DFT results

- C₃₈H₄₀Cl₆N₆O₂S₂ in P-1, #2, under 2 GPa pressure: r2SCAN+D3(BJ) (remark: doubtful: the cell isn't fully relaxed) lowest optical phonon at the zone centre (negative if imaginary) 35.34 cm⁻¹